Computed values

1. tetragonal ZrNi2P2(001) slab (I4/mmm), terminated by half a plane of Zr over P: r²SCAN isotropic surface stress f (tensile positive) 0.3 N/m